* NaPbF3 (R3c): DFT (PBEsol) net magnetization 0.00 μB/atom
* RbLi2AcF6 (P4/mmm): r2SCAN meta-GGA net magnetization 0.00 μB/atom
* Pd5HgIn4 (R-3m): DFT (PBEsol) net magnetization 0.00 μB/atom
* BeAs (F-43m): r2SCAN+rVV10 net magnetization 0.00 μB/atom
* Au2Tl2Br (I4/mmm): r2SCAN+rVV10 net magnetization 0.00 μB/atom
* Fr3BP2 (P21/c): r2SCAN+rVV10 net magnetization 0.00 μB/atom
* Lu5Ir3 (P63/mcm): r2SCAN+rVV10 net magnetization 0.00 μB/atom
* CaTiF6 (R-3): r2SCAN meta-GGA net magnetization 0.00 μB/atom
* La2Ir2Si2I (I4/mmm): r2SCAN+rVV10 net magnetization 0.00 μB/atom
* NaBiF4 (I41/a): r2SCAN meta-GGA net magnetization 0.00 μB/atom
* KH4ClF4 (I-42m): r2SCAN+rVV10 net magnetization 0.00 μB/atom
* Ba2InTaO6 (Fm-3m): HSE06 hybrid DFT net magnetization 0.00 μB/atom
* BaSn2I6 (R-3m): r2SCAN+rVV10 net magnetization 0.00 μB/atom
* tistarite (Ti2O3): r2SCAN+rVV10 net magnetization 0.00 μB/atom
* Tl2ThSnTe4 (Imma): r2SCAN+rVV10 net magnetization 0.00 μB/atom
* Rb2LuInF6 (R-3): r2SCAN+rVV10 net magnetization 0.00 μB/atom